Calculated properties

HfIrCoAl (I-4m2) | HISS | atomic volume 15 Å³/atom